Simulation summary

Ba2Cu4GeSb3 (C222), lead-on-antimony substitution (Pb_Sb) (4-fold site), substituted fraction x = 1/9 by DFT (PBEsol) => substitution energy 0.76 eV
Rb2CdSe2O6 (R-3m), As substituting for O, 1 in 24 by hybrid DFT (HSE06) => lattice constant a 5.873 Å, lattice constant c 20.33 Å, mean distance from the doped site to its nearest neighbour 2.337 Å, change in volume per atom 4.799 %
(10-10) Al3CoTa2 surface (P6_3/mmc), film 4.4 angstroms in thickness by PBEsol+SOC => surface energy 2.31 J/m2
(111) Ir3Mn surface (Pm-3m), film 6.5 angstroms in thickness by hybrid DFT (HSE06) => density of states within about 0.2 eV of the Fermi level 0.633 states/eV per atom, spin polarisation near the Fermi level 26.84 %, largest spin moment on one atom 4.349 μB
AsHfRh (Pnma), neutral boron in an interstitial position (B_i), 24 atoms per supercell by DFT (r2SCAN) => density of states within about 0.4 eV of the Fermi level 0.346 states/eV per atom
(10-11) Li6O6U surface (R-3m), film 5.2 angstroms in thickness by DFT (r2SCAN) => surface energy 0.53 J/m2
Pb7S5Se2 (I4/mmm), neutral selenium vacancy defect (v_Se), 28 atoms per supercell by DFT (PBEsol) => calculated gap between filled and empty levels 0.000 eV
(10-10) Al5PdY3 surface (P-62m), film 12.1 angstroms in thickness by hybrid DFT (HSE06) => work function 3.40 eV
Al3As5Ga3P (P1), neutral gallium-on-aluminum antisite (Ga_Al) (site 2 of 3), 24 atoms per supercell, pure elements as reference by MS2 (remark: doubtful: it includes the strain energy of another functional's geometry) => defect formation energy 0.50 eV
Ge3MoSiV (Cm) by DFT (r2SCAN) => energy of formation -0.15 eV/atom
Al5Co4Nb (P4/mmm) by hybrid DFT (HSE06) (remark: doubtful: it includes the strain energy of another functional's geometry) => energy of formation -0.43 eV/atom
Pt3S2Se6Sn (Pm), isolated sheet, 2-layer stack by r²SCAN+D3(BJ)+SOC (remark: doubtful) => ionization energy 5.89 eV
Al2BP2As (P3m1), (11-20) surface, 9.2 Å film by DFT (PBEsol) => electron affinity 4.68 eV
Ge4La2Mn3Zn (P-4m2), neutral germanium-on-manganese antisite (Ge_Mn) (site 3 of 3), 30 atoms per supercell by DFT (r2SCAN) => density of states within about 0.4 eV of the Fermi level 0.490 states/eV per atom, spin polarisation near the Fermi level -28.59 %, net spin moment of the cell 29.66 μB, largest spin moment on one atom 3.870 μB
AlCV2 MAX phase, neutral nitrogen in an interstitial position (N_i), 32 atoms per supercell by DFT (PBEsol) => density of states within about 0.4 eV of the Fermi level 0.539 states/eV per atom
(11-20) CoIrNiRh surface (R3m), film 6.6 angstroms in thickness by DFT (PBEsol) => net moment 0.69 μB/atom